r2SCAN+rVV10 gives the reaction Si4H10(g) → Si2H5* + Si2H5* (dissociative adsorption) at the two atoms of one dimer (bare Si and bare Si) on Cl-terminated Si(001)-(2×1) except at the reaction site (periodic surface cell, 2.36 nm²) (remark: not checked against measurements) an adsorption energy of the reactant before it reacts (negative values mean binding) of -0.85 eV and an overall reaction energy, from the separated reactants to the product of -2.69 eV.
rev-vdW-DF2//r2SCAN+rVV10 predicts that the etch step (*O)2SiF(OH) + HCl(g) → (*O)2SiClF + H2O(g) (HCl replacing OH) on hydroxylated α-quartz SiO$_{2}$(0001) (9.7 geminal silanols/nm²) (supercell cross-section 1.44 nm²) (remark: not checked against measurements) has a ΔE$_{ads}$ prior to reaction (< 0 when bound) of -0.29 eV, a relative energy of the separated products (separated reactants = 0) of 0.63 eV, a reaction energy before product desorption (relative to isolated reactants) of 0.17 eV and an E$_{des}$ of the gaseous product of 0.46 eV.
rev-vdW-DF2//r2SCAN+rVV10 gives the reaction AsH3(g) → AsH2* + H* (dissociative adsorption) at neighbouring atoms of two dimers in one row (bare Ge and bare Ge) on clean Si(001)-(2×1) (periodic surface cell, 2.36 nm²) (remark: not checked against measurements) an adsorption energy of the reactant before it reacts (negative values mean binding) of -0.71 eV.
r2SCAN+rVV10 gives the etch step (*N)2SiF2 + HCOOH(g) → (*N)SiF2(OCHO) + *NH (HCOOH breaking the Si-N back bond; once the site has reacted with 1 HF; the site also has a dative bond to *NH2) on (0001) face of beta-Si$_{3}$N$_{4}$ carrying 6.0 NH$_{2}$ and 6.0 NH groups per square nanometer (supercell cross-section 1.50 nm²) (remark: not checked against measurements) a ΔE$_{ads}$ prior to reaction (< 0 when bound) of -0.88 eV.